{"formula": "KPrO2", "sg": "R-3m", "xc": "HSE06", "remark": "4f levels left out", "calculated least direct gap [eV]": 5.12}